Computed values

At the MS1 level, a substitutional Mn impurity at the Mg site (Mn_Mg) in rock-salt MgSe (site fraction 1/27) shows a net magnetic moment of the simulation cell (spin only) of 5 Bohr magnetons and a maximum local spin moment of 4.455 Bohr magnetons.
At the GGA-PBEsol level, Cu substituting for Co in YTi2Co2 (space group I4/mmm) (1 in 10) shows a substitution energy of 0.69 eV.
At the r2SCAN+D3(BJ) level, S1 Se1 Zr1 (space group Pmn21) shows a lattice parameter along the a axis of 3.734 Å, a cell parameter along the b axis of 6.453 Å and a c of 12.23 Å.
According to HSE, the (100) surface of Pt2Au (space group I4/mmm) (8.4 Å film) has a work function φ of 5.16 eV.
At the GGA-PBEsol level, a Pd1 Se1(11-20) slab (space group R3m) (film thickness 5.3 Å) shows a work function φ of 5.16 eV.
At the r²SCAN level, In substituting for Si (site 1 of 2) in MgBeSi2P4 (space group I-4) (1 in 10) (remark: doubtful: the moment doesn't fit the electron count, so bands are partly filled on this k-mesh) shows a net magnetic moment of the simulation cell (spin only) of 0.852 Bohr magnetons and a maximum local spin moment of 0.056 Bohr magnetons.
According to GGA-PBEsol, NiCu (space group C2/m) has a min. internuclear distance of 2.433 Å.
According to PBEsol+D3(BJ), a neutral vacant Li site (Vac_Li) in Li1 Rb1 Se1 (space group P4/nmm) (24-atom supercell) (remark: doubtful: the moment doesn't fit the electron count, so bands are partly filled on this k-mesh) has a calculated largest spacing between adjacent energy levels near the Fermi level of 2.347 eV and a calculated energy gap between occupied and unoccupied states of 0.000 eV.